DFT results

Si(111) capped by a monolayer of H, one on each topmost Si, etch step (*Si)SiF3 + HCl(g) → *SiH + SiClF3(g) (HCl breaking the last Si-Si back bond; once the site has reacted with 2 HF), 1.15 nm² cell by HSE06-D3(BJ)//r²SCAN+rVV10 (remark: r2SCAN+rVV10 missed its lab check on barriers; a higher saddle may lie on the way; other bonds change too) → intrinsic activation energy (relative to the adsorbed reactant) 1.89 eV, transition-state energy vs. reactants at infinite separation 1.67 eV, reverse activation energy from the adsorbed products 2.27 eV
reaction RuCp(CO)2* → RuCp(CO)* + CO* on Ru(0001) by rev-vdW-DF2 (remark: this method puts whole depositions too far uphill) → ΔE_rxn (species adsorbed separately) -0.06 eV
Si3N4, nitrogen recoil atom, β-Si3N4 structure, off the threefold axes, bonded to 3 Si, 182-atom cell at 0 K, kicked about 3° off [0001], 34° from pointing at a bonded neighbour, on a line that passes 0.1 Å from the N atom 2.9 Å ahead by r²SCAN molecular dynamics (remark: not checked against measurements) → threshold displacement energy for any permanent damage 19.7 eV
unsupported (101) nanosheet comprising 3 cationic layers of orthorhombic Pca21-ZrO2, polar axis c, bare, faces named by its polarization as cut by one-shot HSE06 on r²SCAN+rVV10 orbitals and geometries (remark: not checked against measurements) → bulk energy difference ΔE, parent phase minus monoclinic (P21/c) phase 62.4 meV per cation
the gas-phase reaction SiBr3CH3 → SiBr2CH2 + HBr by transition-state theory on ωB97M(2)//PBE0-D3(BJ) with Lindemann falloff (remark: the same calculation in ωB97M-V missed its lab check on main-group rates) → log10 k (s⁻¹) at 300 °C in 100 Pa N2 -16.4
fluorinated beta-Ga2O3(010), 11.6 F/nm², reaction Ga(hfac)2* + F* → Ga vacancy + GaF(hfac)2(g) at a top Ga atom (originally bonded to 3 F and 2 O), 1.37 nm² cell by r²SCAN+rVV10 (remark: not checked against measurements; a state may be metastable; the surface is metastable, as it has a lower form) → energy to desorb the etch product 4.35 eV
Re-segregated Mo(110)/TiN(001) coincidence interface, one solute atom per 0.84 nm², matched at 12:10 surface cells, rotated by 26.2°, TiN strained by -1.9% and -4.1% by RPBE (remark: not checked against measurements; an idealized interface, with no sites tried inside the TiN) → lowest segregation energy, referenced to a substitutional site in bulk Mo (negative values favour segregation) -0.25 eV
the gas-phase dissociative ionization e⁻ + GaMe3(OH2) → GaMe3 + H2O⁺ + 2 e⁻ by ωB97M-V//ωB97X-D3(BJ) (remark: not checked against measurements) → reaction threshold energy from thermochemistry at 0 K 12.86 eV
Ru segregant at the Σ3 (112)[1-10] STGB in bcc Mo, one solute atom per 0.73 nm² by RPBE (remark: the same calculation in r2SCAN missed its lab check) → lowest segregation energy, referenced to a substitutional site in bulk Mo (negative values favour segregation) -0.41 eV
Ta2N in P-3m1, hydrogen atoms randomly occupying nitrogen lattice sites, 3.0 per 100 lattice sites, or 9% of the N sites, atoms at rest, averaged over directions by PBEsol + Kubo-Greenwood (remark: not checked against measurements) → electrical resistivity in the T → 0 limit 38.6 uOhm cm, residual resistivity per unit defect concentration 13 μΩ cm per % of sites
indium-doped wurtzite AlN (8.33% of cation sites), (0001) film at +3% biaxial strain, one quasi-random Al44In4N48 cell, lowest unconstrained path found for polarization reversal in 48 formula units by r²SCAN+rVV10 (remark: not checked against measurements) → transition-state energy for polarization switching, relative to the initial polar state 78.3 meV per formula unit
freestanding (001)-oriented monoclinic Hf0.5Zr0.5O2 (P21/c) thin film with a thickness of 3 cation layers, Hf and Zr in alternate planes, bare by r²SCAN+rVV10 (remark: not checked against measurements; it may have no barrier to the lower form; only metastable) → cation sublattice layer spacing L1–L2 (L1 at the face with the higher vacuum level E_vac) 2.648 Å, cation sublattice layer spacing L2–L3 (L1 at the face with the higher vacuum level E_vac) 2.625 Å
GaN in the flat-layer P6_3/mmc-type hexagonal structure (planarity imposed), 41.7% of cation sites occupied by Sc, clamped to the wurtzite phase's (0001) plane at 0% biaxial strain, one quasi-random Ga28Sc20N48 cell by LDA (remark: not checked against measurements) → energy above the wurtzite film 242.1 meV per formula unit
parallel bilayer of BN with its upper layer shifted 1/6 of the cell's long diagonal from Ab Ab stacking, under a vertical pressure of 1 GPa, sites lettered from the bottom, anions in capitals, Ab Bc is at 1/3 by r²SCAN+rVV10 (remark: not checked against measurements) → energy (enthalpy) relative to Ab Bc stacking 20.22 meV per unit cell, vertical separation between the closest atomic planes of neighboring layers 3.344 Å, electrostatic potential step Δφ across the slab (vacuum above minus below) 35.0 mV
lutetium-doped wurtzite Al0.75Sc0.25N (8.33% of cation sites), stress-free, one quasi-random Al32Sc12Lu4N48 cell, single domain by r²SCAN+rVV10 (remark: not checked against measurements) → 33 component of the piezoelectric stress tensor e 2.40 C/m2, 31 component of the piezoelectric stress tensor e -0.74 C/m2, 15 component of the piezoelectric stress tensor e -0.27 C/m2, e31,f -2.16 C/m2
gas-phase reaction Sn(NH2)2(NMe2)2 → Sn(NH2)(NMe2)2 + NH2 by a collision-limit estimate on ωB97M(2)//PBE0-D3(BJ) (remark: not checked against measurements) → common logarithm of an upper bound on the high-pressure-limit rate constant in s⁻¹ at 200 °C -14.8, common logarithm of an upper bound on the high-pressure-limit rate constant in s⁻¹ at 300 °C -9.0, common logarithm of an upper bound on the high-pressure-limit rate constant in s⁻¹ at 400 °C -4.9
an isolated pair of neutral Li and Ne atoms, lowest electronic state found, relative to the separate atoms by scalar-relativistic ωB97M-V (remark: not checked against measurements) → two-body interaction energy at 0.25 Å separation 483.6 eV, two-body interaction energy at 0.3 Å separation 326.4 eV, two-body interaction energy at 0.35 Å separation 232.9 eV, two-body interaction energy at 0.4 Å separation 175.1 eV, two-body interaction energy at 0.45 Å separation 137.6 eV, two-body interaction energy at 0.5 Å separation 111.2 eV
alpha-Al2O3 in R-3c, Ru on the Al site, charge -1, no free-carrier scattering, 1e20 defects/cm³ by HSE06 (partly with r²SCAN force constants) + T-matrix and Boltzmann transport (remark: the same calculation in r2SCAN missed its lab check on dopants that give free carriers; the defect's scattering is probably a little low) → lattice thermal conductivity perpendicular to the c axis at room temperature 28.4 W/mK, c-axis lattice thermal conductivity κL at room temperature 29.0 W/mK
Rh3Te4 in C2/m, r2SCAN structure, axes b < c < a by HSE06 → ρλ product (constant mean free path, from the direction-averaged conductivity) 22.3 ×10⁻¹⁶ Ω m²
gas-phase ligand exchange Ir(Me-amd)(CO)2 + BH3 → IrH(CO)2 + BH2N(C(CH3)(NCH3))(CH3), Me-amd: N,N'-dimethylacetamidinate by ωB97X-D3(BJ) → Ir-H distance (new bond, first product) 1.54 Å, Mayer bond order (MBO) of the newly formed Ir–H bond in the first product 0.97, Ir Hirshfeld charge (first product) -0.01 e, d(B–N) of the new bond in the second product 1.60 Å, Mayer bond order between the newly bonded B and N atoms in the second product 1.62, Hirshfeld atomic charge of B in the second reaction product 0.03 e
gaseous Ir(acac)(cod)⁻, doublet, anion of: (acetylacetonato)(1,5-cyclooctadiene)iridium by ωB97X-D3(BJ) → Ir–O interatomic distance (central atom to ligand) 2.021 Å, minimum Ir–C distance between central atom and ligand 2.069 Å, largest Ir–C separation between centre and ligand 2.086 Å, O–Ir–O angle 93 degrees, O-Ir-cod angle 133 degrees
Si32C16O48H32 supercell representing OSG (SiCOH) with one CH2 bridge per three oxygen bridges, one Ne atom, at one cell's lowest site, centred 2.75 Å from the nearest atom of the undisturbed glass, closest contact Ne to H 2.76 Å, at rest by r²SCAN+rVV10 (remark: the glass is a bond-switching model) → Ne Bader charge -0.01 e, maximum atomic displacement of the glass 0.02 Å, strain energy stored in the glass 0.00 eV
pristine Cu(111), C atom (bonded to 3 H and N; one of 2 alike) of intact adsorbed HNMe2, coverage 1.14 per nm² by r²SCAN+rVV10 → min. C-H bond distance 1.09 Å, maximum bond distance r_max(C–H) 1.10 Å, d_C-N 1.47 Å, vertical distance above the highest heavy atom of the adsorbate-free surface 2.9 Å
non-crystalline SiO2 with 4.1 surface OH groups per square nanometer, reaction O-H* + Ru(EtCp)2 → O-Ru(EtCp)* + EtCpH (Ru(EtCp)2 = bis(ethylcyclopentadienyl)ruthenium) at a full inhibitor layer of 2,2,6,6-tetramethyl-3,5-heptanedione (enol) (bound by Hthd + OH* → C11H19O2* + H2O; 1.4 per nm²), 1.45 nm² cell, gas at 10 Pa by transition-state theory on rev-vdW-DF2//r²SCAN+rVV10 (remark: not checked against measurements; one patch of a glass that a learned potential made; the reference layer relaxed to a lower form; the slab has a lower form; with estimated vibrations) → log10 of net reaction events per site per second at 150 °C, disregarding competing reactions -34.3, log10 of net reaction events per site per second at 250 °C, disregarding competing reactions -27.7, log10 of net reaction events per site per second at 350 °C, disregarding competing reactions -23.5